Compound  Symmetry  Theory  ΔH_f [eV per atom]
BiScCrO7  P-3  r2SCAN+rVV10  -1.94
LuB₃C₃  P6̄2m, No. 189  r²SCAN  -0.34
MgPtTeO₆  P3̄1c, No. 163  r²SCAN  -1.40
Rb31BaLaTi7O32  P1  r2SCANh  -2.21